First-principles data

At the BEEF-vdW level, a (1 0 0)-oriented surface of gold indium antimonide Au$_3$InSb$_2$ [No. 139] (film 7.9 angstroms in thickness) shows a work function of 4.81 eV.
According to MACE-MPA-0 (machine-learned potential), ordered Hf$_{2.5}$Ti$_{0.5}$ZrO [No. 139] has a bulk modulus of 123 GPa.
According to r²SCAN+SOC, the neutral gallium vacancy in zirconium gallium carbide Zr$_4$GaC$_2$ [No. 63] (cell size N$_{atoms}$ = 42) has a density of states within about 0.4 eV of the Fermi level of 0.531 states/eV per atom.
According to OFR2, Sc5SiSe5 [C2/m] (remark: doubtful: it includes the strain energy of another functional's geometry) has a formation energy of -1.66 eV per atom.
At the r²SCAN+D3(BJ) level, In4S3Se3 [Pm] shows a formation energy of -0.71 eV per atom.
According to r²SCAN+D3(BJ), InGa2S2Se [Cm] has a volume of 24.7 Å³ per atom.
At the DFT-PBEsol level, the (100) surface of PdAuAg [C2] (9.2 Å film) shows a work function of 5.08 eV.
At the DFT-r2SCAN level, silver incorporated on the rhodium sublattice (next to 12 Rh) in intermetallic Rh$_7$Co [No. 225] (on 1 of 28 sublattice sites) (remark: not the ground state) shows a lattice constant a of 7.582 Å, a mean distance from the doped site to its 12 nearest neighbours of 2.727 Å and a change in volume per atom of 0.851 %.
According to MS1, Ge$_4$SiSn(1 0 0) [No. 119] (6.1 Å layer with hydrogen surface passivation) has an ionization energy of 4.63 eV.
According to DFT-PBEsol, the neutral arsenic vacancy (site 2 of 2) in As$_2$In$_5$N$_2$P [No. 8] (relative to the pure elements, supercell of 30 atoms) has a formation energy of 0.94 eV.
At the DFT-r2SCAN level, the (100) surface of SrLa7 [Immm] (9.2 Å film) shows a density of states within about 0.2 eV of the Fermi level of 1.549 states/eV per atom.
At the DFT-HSE06 level, intermetallic Zr$_5$In$_3$(1 1 0) [No. 69] (film 7.6 angstroms in thickness) (remark: doubtful: it includes the strain energy of another functional's geometry) shows a surface energy of 1.46 J/m².
At the DFT-HSE06 level, gallium incorporated on the gold sublattice in strontium cobalt gold nitride Sr$_2$CoAuN [No. 123] (on 1 of 6 sublattice sites) shows a density of states within about 0.4 eV of the Fermi level of 0.378 states/eV per atom.
At the DFT-HSE06 level, Ca$_2$ClN(11-20) [No. 194] (film 7.2 angstroms in thickness) shows an electron affinity of 1.53 eV.
According to PET-OMAD-S (machine-learned potential), neutral antisite gallium on the gold sublattice (site 2 of 3) in intermetallic Sr$_2$Au$_4$Zn$_3$Ga [No. 115] (relative to the pure elements, supercell of 30 atoms) has a formation energy of 0.36 eV.
According to DFT (LDA), Te substituting for Sb (site 4 of 4) in HgGa4Sb4Se [Cm] (1 in 12) (remark: doubtful: it includes the strain energy of another functional's geometry) has a substitution energy of 0.28 eV.
According to DFT-HSE06, chlorine incorporated on the oxygen sublattice (site 2 of 3) in ordered Ba$_{0.5}$Ca$_{0.5}$HfO$_3$ [No. 44] (on 1 of 18 sublattice sites) has a substitution energy of 5.28 eV.
According to DFT-PBEsol, the copper indium gallium telluride CuInGaTe$_4$ [No. 16] has a volume of 30.1 Å³ per atom.
At the DFT-r2SCAN level, a (1 0 0)-oriented surface of lead tin selenide PbSn$_4$Se$_5$ [No. 12] (film 18.3 angstroms in thickness) (remark: doubtful: the cells may differ in a second way, such as a distortion that only some of them made, so their differences needn't come from the stated change) shows an ionization energy of 4.63 eV.
At the r²SCAN+D3(BJ) level, neutral hydrogen in an interstitial position in titanium aluminum carbide Ti$_8$AlC$_4$ [No. 12] (relative to the pure elements, supercell of 26 atoms) (remark: doubtful: it includes the strain energy of another functional's geometry) shows a formation energy of -0.63 eV.
According to vdW-DF-cx, the neutral cadmium vacancy (site 1 of 4) in Cd$_4$S$_4$SeSn [No. 160] (cell size N$_{atoms}$ = 30) has a density of states within about 0.4 eV of the Fermi level of 0.160 states/eV per atom.
At the PET-OMat-S (machine-learned potential) level, Ge substituting for Si in Fe5Si [P4/mmm] (1 in 4) shows a substitution energy of 0.94 eV.
According to DFT-PBEsol, Ge substituting for P (site 2 of 2) in Al3PSb2 [P3m1] (1 in 8) has a substitution energy of 1.27 eV.
According to DFT-PBEsol, arsenic incorporated on the tungsten sublattice in barium tungsten oxide BaWO$_4$ [No. 15] (on 1 of 4 sublattice sites) has a net spin moment of the cell of 1 μB and a largest spin moment on one atom of 0.184 μB.
According to DFT-r2SCAN, intermetallic Au$_2$PdCu$_3$ [No. 123] has a lattice constant a of 2.885 Å, a lattice constant c of 10.16 Å, a density of 13.56 g/cm³, a mean distance to the nearest neighbour of 2.636 Å and a mean distance from Au to its 12 nearest neighbours of 2.749 Å.
At the vdW-DF-cx level, neutral antisite lead on the mercury sublattice in lead tin mercury telluride PbSn$_2$HgTe$_4$ [No. 10] (cell size N$_{atoms}$ = 32) shows a density of states within about 0.4 eV of the Fermi level of 0.320 states/eV per atom.
At the r²SCAN+rVV10 level, intermetallic RuCoNi(1 1 0) [No. 107] (film 10.8 angstroms in thickness) shows a work function of 4.71 eV.
According to DFT-PBEsol, Cs$_2$O$_6$PdTe(11-20) [No. 164] (film 9.6 angstroms in thickness) has a theoretical band gap of 1.59 eV.
According to HSEsol, a (1 0 0)-oriented surface of barium platinum arsenide BaPt$_2$As$_2$ [No. 139] (film 6.7 angstroms in thickness) (remark: doubtful: it includes the strain energy of another functional's geometry) has a surface energy of 1.00 J/m².
According to HISS, intermetallic Ru$_2$CoAl$_3$(1 0 0) [No. 129] (film 8.3 angstroms in thickness) (remark: doubtful: it includes the strain energy of another functional's geometry) has a surface energy of 2.69 J/m².
According to WC, a neutral Cd vacancy (site 1 of 6) in Cd8S7Se [Pmm2] (32-atom cell) has a theoretical widest gap near the Fermi level of 1.139 eV and a theoretical gap between filled and empty levels of 0.000 eV.
According to DFT-HSE06, manganese incorporated on the ruthenium sublattice in osmium ruthenium phosphide OsRuP$_4$ [No. 10] (on 1 of 8 sublattice sites) has a substitution energy of 2.27 eV.